First-principles data

[optB86b-vdW on r²SCAN geometries] titanium carbide (space group Fm3̄m), titanium-site calcium (remark: not checked against measurements): Ca impurity formation energy, referenced to bulk Ca and bulk Ti = 5.36 eV
[r²SCAN ΔSCF on r²SCAN+rVV10 geometries] clean cubic TaN(100) in a distorted geometry, surface Ta atom (bonded to 5 N, and to 2 C of the adsorbate; 0.1 Å below the adsorbate-free surface's top heavy atom; one of 2 alike) beside intact adsorbed dicobalt hexacarbonyl tert-butylacetylene, adsorbate coverage of 0.65 per nm² (remark: its lab check passed, but had no case like this; the thin slab distorts; the surface is metastable, as it has a lower form; a lower magnetic state wasn't used; partly dissociated, with a bond stretched by over 18%; the slab is probably too thin, so it may be 0.4 eV off; its calibration, in a metal, may not carry over): Ta 4f7/2 core-level binding energy relative to EF (calibrated against one experimental peak) = 23.97 eV
[r²SCAN+rVV10] wurtzite Ga₀.₆₇Sc₀.₃₃N(0001) capacitor with Re(0001) electrodes under short-circuit boundary conditions, 8 cation layers thick, ordered alloy with zigzag minority-cation chains, hcp Re strained to match the film, single domain (remark: not checked against measurements; an interface reacted): out-of-plane electric field Ez inside the film (negative if antiparallel to P) = 0.8 MV/cm
[LAK on r²SCAN geometries] Ga-Zn-O in the amorphous phase (Ga:Zn at. ratio 2:1), O atom (bonded to 2 Ga and 1 Zn; 3.30 Å from the defect) at interstitial H (charge +1; as a hydroxyl; nearest metals Ga at 2.3 Å, Zn at 2.4 Å, Ga at 2.5 Å, Ga at 2.5 Å and Zn at 2.6 Å) (remark: such values missed their lab check; a learned potential made the glass): C_Q (e²qQ/h) of ¹⁷O = 5.13 MHz
[PBEsol on HSE06 geometries] monoclinic zirconia (space group P2₁/c), zirconium-site palladium, charge +1, spin 1/2, about C1 symmetry, nucleus: Zr with 7 O at 2.05 to 2.36 Å, 2.36 Å from the atom with the most spin (remark: not checked against measurements; a lower, rearranged state exists): ⁹¹Zr quadrupole coupling constant CQ = -38.9 MHz
[r2SCAN] Si vacancy–H complex near the Si₂N₂O/Si(001) interface, located in Si, interface 1 at a distance of 3.5 Å (remark: one site in one model; one charge is only metastable; a broken-symmetry spin state; the same calculation in HSE06 missed its lab check): Fermi energy relative to the Si VBM at which charge states +1 and 0 are equally stable = -0.11 eV
[r²SCAN molecular dynamics] initially clean Cu(110) with 1.4 H atoms added per nm², recoil ejection of CuH from the surface, collective kick of the CuH unit (shared ligands in) along the surface normal, outward, 7 Cu–Cu and 2 H–Cu bonds to the surface, Cu at −0.51 Å relative to the highest atom, 0.72 nm² cell, 0 K, one 4.787 eV trajectory: peak restoring force on the CuH group = 1.84 eV/Å, Δz(CuH) at peak force = 1.38 Å, polar emission angle of CuH on clearing the surface = 36 °, parallel kinetic energy E∥ of CuH on clearing the surface = 0.14 eV, internal kinetic energy E_kin,int of CuH on clearing the surface = 0.03 eV, lattice kinetic energy as the departing CuH clears the slab = 0.32 eV
[LDA on PBEsol geometries] cobalt aluminide (space group Pm3̄m), randomly located aluminum vacancy defects (V_Al), 6% Al-site defects, equivalent to 2.8 in every 100 lattice sites, spins initialized ferromagnetically: site-averaged absolute magnetic moment = 0.00 μB, max. abs. site magnetic moment = 0.16 μB